Task: estimate the r2SCAN+rVV10 result for a surface Ta atom (bonded to 10 Ta, and to Cl of the adsorbate; level with the adsorbate-free surface's top heavy atom) beside reacted ClF3 (split into Cl (on Ta) and 3 × F (on Ta)) on clean (110) surface of tantalum (coverage 0.81 per nm²) (remark: other products may be lower).
Answer: smallest bonded Ta–Ta distance 2.79 Å, maximum bond distance r$_{max}$(Ta–Ta) 3.39 Å and bond length between surface Ta and adsorbate Cl 2.57 Å